Computed values

With ωB97M-V//ωB97X-D3(BJ), we obtain for the gas-phase dissociative electron attachment e⁻ + SnCl4(OMe2) → SnCl3(OMe2)⁻ (as loosely held pieces) + Cl (remark: not checked against measurements) a thermodynamic threshold energy at 0 K of -0.41 eV.
Calculations on a surface O atom (bonded to Si, and to C of the adsorbate; accepting an H bond from O; 0.4 Å below the adsorbate-free surface's top heavy atom) beside reacted CH2 (turned into CH3 (with H from the slab, on O)) on amorphous SiO2 with 4.1 OH per nm² (coverage 0.69 per nm²) with r2SCAN ΔSCF on r2SCAN+rVV10 geometries (remark: its lab check passed, but had no case like this; one small patch, and a learned potential made the glass; the surface is metastable, as it has a lower form; other products may be lower) yield an E_B(O 1s) (adsorbate-free surface E_vac = 0, calibrated to one experimental line) of 538.64 eV, a ΔBE(O 1s) vs. the substrate peak of 0.44 eV, an initial-state contribution to the O 1s core-level shift relative to the substrate peak of 0.23 eV and an O 1s final-state shift vs. the substrate line of 0.21 eV.